Compound & Symmetry & Case & Functional & Remark & Result & expt. \\
\hline
AgCu2O4 & P-1 & - & PBEsol & - & a-axis lattice constant 4.098 Å; length of lattice vector b 4.119 Å; length of lattice vector c 5.235 Å & - \\
Ta$_{5}$AlSi$_{2}$ & I4/mcm, No. 140 & - & r2SCAN & - & a-axis lattice constant 6.597 Å; length of lattice vector c 11.91 Å & - \\
RbBr4 & P1 & - & r2SCAN & - & a-axis lattice constant 5.735 Å; length of lattice vector b 7.416 Å; length of lattice vector c 9.292 Å & - \\
MnAu$_{2}$Ga & Fm-3m, No. 225 & - & r2SCAN & - & a-axis lattice constant 6.408 Å & - \\
CaAgTaS$_{4}$ & Cmcm, No. 63 & La$_\text{Ca}$, on 1 of 4 sublattice sites & r2SCAN & - & a-axis lattice constant 7.706 Å; length of lattice vector b 11.33 Å; length of lattice vector c 8.191 Å; average nearest-neighbor distance at the 6-coordinate dopant site 2.879 Å; volume change per atom 1.157 % & - \\
1T-zirconium diselenide & P-3m1, No. 164 & - & r2SCAN+D3(BJ) & - & a-axis lattice constant 3.785 Å; length of lattice vector c 6.169 Å; ρ 5.405 g/cm^3; nearest-neighbor distance averaged over all atoms 2.689 Å; mean nearest-neighbour (NN) distance of zirconium for a coordination number of 6 2.689 Å & a = 3.774 Å (CdI2 type), density = 5.47 g/cm³ \\
Ga2Al2As3Sb & P3m1 & - & r2SCAN & - & a-axis lattice constant 4.085 Å; length of lattice vector c 13.46 Å & - \\
Ti$_{2}$Ru & I4/mmm, No. 139 & - & r2SCAN & - & a-axis lattice constant 3.075 Å; length of lattice vector c 9.624 Å & - \\
VMoS$_{2}$Se$_{2}$ & Cm, No. 8 & - & rev-vdW-DF2 & - & a-axis lattice constant 5.610 Å; length of lattice vector b 3.239 Å; length of lattice vector c 12.55 Å; ρ 5.434 g/cm^3; nearest-neighbor distance averaged over all atoms 2.425 Å; mean nearest-neighbour (NN) distance of selenium for a coordination number of 3 2.518 Å & - \\
InGaAlSb$_{3}$ & P2, No. 3 & Ti$_\text{In}$, on 1 of 4 sublattice sites & r2SCAN & - & a-axis lattice constant 6.246 Å; length of lattice vector b 6.346 Å; length of lattice vector c 9.847 Å; average nearest-neighbor distance at the 4-coordinate dopant site 2.732 Å; volume change per atom -0.679 % & - \\
Mg$_{2}$Co$_{2}$Ge & P4/mbm, No. 127 & In$_\text{Ge}$, 25% In-doped & r2SCAN & doubtful & a-axis lattice constant 5.998 Å; average nearest-neighbor distance at the 4-coordinate dopant site 2.515 Å; volume change per atom 2.903 % & - \\
TaN & P-62m & Zn substituting for Ta (6-fold site), 1 in 18 & r2SCAN & - & a-axis lattice constant 5.204 Å; length of lattice vector c 2.906 Å; average nearest-neighbor distance at the 6-coordinate dopant site 2.202 Å; volume change per atom 0.012 % & - \\